Within r2SCAN+U, iron oxyfluoride (P31m) is found to have an EFM − E_min (minimum over collinear and non-collinear orders) of 232 meV per magnetic atom.
Mn2Ir4ZnGa (P4/mmm) was studied in r2SCAN meta-GGA, where its EFM − E_min (minimum over collinear and non-collinear orders) equals 95 meV per magnetic atom.
manganese selenide (P-43m) was studied in r2SCAN+rVV10, where its EFM − E_min (minimum over collinear and non-collinear orders) equals 355 meV per magnetic atom.
ferric oxide (C2) was studied in r2SCAN+U, where its EFM − E_min (minimum over collinear and non-collinear orders) equals 241 meV per magnetic atom.
Within r2SCAN meta-GGA, CoCr5S8 (I-4m2) is found to have an EFM − E_min (minimum over collinear and non-collinear orders) of 47 meV per magnetic atom.
VMnNi6 (P4/mmm) was studied in r2SCAN+rVV10, where its EFM − E_min (minimum over collinear and non-collinear orders) equals 0.0 meV per magnetic atom.
Within r2SCAN meta-GGA, CsAgFeF6 (C2/c) is found to have an EFM − E_min (minimum over collinear and non-collinear orders) of 102 meV per magnetic atom.
Within r2SCAN meta-GGA, KNaFe2AuO3 (C2) is found to have an EFM − E_min (minimum over collinear and non-collinear orders) of 203 meV per magnetic atom.
Within r2SCAN meta-GGA, YMnFeO4 (C2/m) is found to have an EFM − E_min (minimum over collinear and non-collinear orders) of 199 meV per magnetic atom.
Within r2SCAN+U, CuMnF4 (Pc) is found to have an EFM − E_min (minimum over collinear and non-collinear orders) of 40 meV per magnetic atom.
Within r2SCAN meta-GGA, Rb2PdCr9S16 (P-1) is found to have an EFM − E_min (minimum over collinear and non-collinear orders) of 20 meV per magnetic atom.
Within r2SCAN+rVV10, Cs2CoCrS4 (C2/m) is found to have an EFM − E_min (minimum over collinear and non-collinear orders) of 147 meV per magnetic atom.
Within r2SCAN+U, manganese ferrite (Imma) is found to have an EFM − E_min (minimum over collinear and non-collinear orders) of 282 meV per magnetic atom.
Na3Fe2O4 (C2221) was studied in r2SCAN meta-GGA, where its EFM − E_min (minimum over collinear and non-collinear orders) equals 190 meV per magnetic atom.
Within r2SCAN meta-GGA, NiMn2Cr2Se6 (R-3) is found to have an EFM − E_min (minimum over collinear and non-collinear orders) of 75 meV per magnetic atom.